DFT results

1. CaIn2Zn (Cmcm): r²SCAN energy of formation -0.39 eV per atom
2. Au4LaPd2 (I4/mmm): r²SCAN states at the Fermi level per eV per atom of its element (La 5d) 0.77, states at the Fermi level per eV per atom of its element (La 4f) 0.074, states at the Fermi level per eV per atom of its element (Pd 4d) 0.25, states at the Fermi level per eV per atom of its element (Au 5d) 0.065
3. Mg2RhZr (P4mm): r²SCAN interband ε2 (0.5 eV) 38, interband ε2 (0.75 eV) 37, interband ε2 (1 eV) 43, interband ε2 (1.25 eV) 29, interband ε2 (1.5 eV) 25, interband ε2 (2 eV) 16
4. RbBaFe2Br8 (P-1): r2SCAN+U+rVV10 mean Bader basin volume (Rb) 31.8 Å³, mean Bader basin volume (Ba) 28.2 Å³, mean Bader basin volume (Fe) 13.2 Å³, mean Bader basin volume (Br) 38.5 Å³
5. Al4Au3La2Rh (P-4m2): r²SCAN plasma frequency 4.09 eV, rms Fermi velocity 4.85 ×10⁵ m/s, resistivity times mean free path 15.0 ×10⁻¹⁶ Ω m², lowest plasma frequency 2.33 eV, highest plasma frequency 4.73 eV, resistivity times mean free path along best axis 11.1 ×10⁻¹⁶ Ω m²
6. AlCuZr4 (I422): r²SCAN mean Bader charge (Zr) 0.65 e, mean Bader charge (Cu) -1.80 e, mean Bader charge (Al) -0.63 e
7. Rb5PtO2Se (P4/mmm): r2SCAN+rVV10 shifted to the HSE06 gap calculated onset above band gap 1.05 eV, onset of direct absorption at 10 per μm 2.73 eV, direct absorption at 589 nm 0.028 per μm, efficiency of an ideal solar cell 0.5 μm thick by direct absorption 4.5 %
8. Li2NdPmSe4 (P2/m): HSE06 (remark: 4f levels left out) calculated band gap 2.13 eV
9. B1 strontium selenide: r2SCAN+rVV10 mean Bader basin volume (Sr) 19.5 Å³, mean Bader basin volume (Se) 41.3 Å³
10. Ir2NbTi3 (Cmmm): r²SCAN states at Fermi level with spin-orbit coupling 0.46 per eV per atom, cohesive energy with spin-orbit coupling 6.25 eV/atom
11. HfCrFeAl (F-43m): r²SCAN elastic constant (C11) 238 GPa, elastic constant (C12) 78.1 GPa, elastic constant (C44) 117 GPa
12. Ga3Nb (I4/mmm): r²SCAN colour CIELAB (L*) 77, colour CIELAB (a*) 2, colour CIELAB (b*) -4, colour CIELAB (C*) 5